Calculated properties

Task: estimate the HSE06@PBE result for Mg2TlInH6 (P4/mmm) (+3.6% biaxial strain in the (100) plane, other dimensions held).
Answer: computed band gap 0.82 eV

Q: What does DFT (r2SCAN) give for Co4MoNb (F-43m)?
A: The computed band gap is 0.00 eV.

Q: What does GW (G0W0 from PBEsol) give for ordered Mg0.5Zn0.5O (R-3m) (uniaxial strain ∥ [0001]: -1%)?
A: The computed band gap is 4.63 eV.
In the lab, Mg0.5Zn0.5O (alloy) shows a band gap of 4.5 eV (film, metastable solid solution).

Q: What does r2SCAN+rVV10 give for ordered Sn0.75Si0.25O2 (Pmmm) ((010) biaxial strain, ε = +2%)?
A: The computed band gap is 1.08 eV.

Task: estimate the TPSS result for Sc2CO (P3m1) (on the lattice of Ga2CO).
Answer: computed band gap 1.22 eV

Task: estimate the DFT (PBE) result for C3Hf2N3Zr4 (C2/m) ((100) biaxial strain, ε = +1.2%).
Answer: computed band gap 0.00 eV

Task: estimate the DFT (LDA) result for SW (P-6m2) (at the lattice parameters of NbS).
Answer: computed band gap 0.00 eV

Task: estimate the hybrid DFT (HSE06) result for ordered PbZr0.5Ti0.5O3 (P4mm) (remark: doubtful: differences from other cells or methods may come from unequal k-meshes, smearings or other settings).
Answer: computed band gap 3.49 eV

Task: estimate the GFN1-xTB (tight binding) result for ordered Ge0.5Si2.5N4 (Pm) ((001) biaxial strain, ε = -1.6%).
Answer: computed band gap 4.01 eV

Task: estimate the DFT (PBE) result for BaAl2HfO6 (P4/mmm).
Answer: computed band gap 2.14 eV

Q: What does SCAN give for Hf3VO8 (Pmm2)?
A: The computed band gap is 0.00 eV.

Q: What does HSE06@PBE give for MgS (P6_3mc) (under 4.5 GPa)?
A: The computed band gap is 4.86 eV.

Q: What does PBE+D4 give for CaF2 (P42/mnm)?
A: The computed band gap is 6.69 eV.
Measurements on CaF2 (fluorite, Fm-3m) find a band gap of 12.0 eV.

Q: What does DFT (PBEsol) give for MnFeCoNi5 (Pmm2) (-0.5% biaxial strain in the (001) plane)?
A: The computed band gap is 0.00 eV.

Q: What does WC give for ordered Ge0.5Si0.5O2 (Cmmm) ((001) biaxial strain, ε = -0.8%)?
A: The computed band gap is 2.75 eV.

Task: estimate the HSE06@PBE result for AlGaAs2 (P-4m2).
Answer: computed band gap 1.89 eV